Calculated properties

We ran r2SCAN+rVV10 on tetragonal ordered Sr0.8Ca0.2Te [I4/mmm, No. 139] and found that its valence-band hole effective mass within the ab plane is 0.64 m_0 and its hole effective mass along c is 0.74 m_0.